At the SevenNet-l3i5 (machine-learned potential) level, Tl4Cr2F2ICl5 (C2/m, no. 12) shows a frequency of the highest optical mode at Γ in the computed cell of 535.1 cm^-1 and a mixing energy relative to Tl2CrFCl3 and Tl2CrFI3 in the Immm structure of 24.88 meV per atom.
At the DFT-HSE06 level, TaRhCu4 (F-43m, no. 216) shows a frequency of the highest optical mode at Γ in the computed cell of 384.8 cm^-1, a Poisson's ratio (Voigt–Reuss–Hill average) of 0.338, a polycrystalline longitudinal elastic wave velocity vl of 5.045 km s⁻¹, an aggregate shear-wave velocity VS of 2.498 km s⁻¹ and a Debye temperature derived from elastic moduli of 357.7 K.
According to PET-OMat-S (machine-learned potential), BaYAuTe3 (Cmcm) has a frequency of the highest optical mode at Γ in the computed cell of 155.2 cm^-1.
According to SevenNet-0 (machine-learned potential), Zr4H3F (I-42m, no. 121) has a frequency of the highest optical mode at Γ in the computed cell of 1404 cm^-1.
At the DFT-PBEsol level, Ag2AlGaS2Te2 (C2, no. 5) shows a frequency of the highest optical mode at Γ in the computed cell of 406.4 cm^-1 and a mixing energy relative to AgGaSTe and AgAlSTe in the I212121 structure of 0.612 meV per atom.
At the MEAM (force field) level, Mn10FeNiCo8 (I4/mmm) shows a frequency of the highest optical mode at Γ in the computed cell of 263.0 cm^-1 and a mixing energy relative to Mn5FeCo4 and Mn5NiCo4 in the P4/mmm structure of -4.598 meV per atom.
At the SevenNet-0 (machine-learned potential) level, W2Co3Cu2Ni (C2) shows a frequency of the highest optical mode at Γ in the computed cell of 310.2 cm^-1 and a mixing energy relative to W2Co3Ni3 and W2Co3Cu3 in the R32 structure of 6.205 meV per atom.
At the PET-MAD-S 1.6 (machine-learned potential) level, LaYPo2 (P4/mmm) shows a frequency of the highest optical mode at Γ in the computed cell of 134.8 cm^-1.
At the rev-vdW-DF2 level, SnSiO3 (Cmcm, no. 63) shows a frequency of the highest optical mode at Γ in the computed cell of 742.6 cm^-1.
According to DFT-r2SCAN, Sn2TeSe (P4/mmm) has a frequency of the highest optical mode at Γ in the computed cell of 91.64 cm^-1.
At the EAM (force field) level, Pd2Cu9Au3 (I4/mmm, no. 139) shows a frequency of the highest optical mode at Γ in the computed cell of 241.5 cm^-1 and a mixing energy relative to PdAu6 and PdCu6 in the P4/mmm structure of -49.34 meV per atom.
According to PET-OMAD-S (machine-learned potential), Ca2Ag3AuGe2S8 (P2, no. 3) has a frequency of the highest optical mode at Γ in the computed cell of 392.8 cm^-1.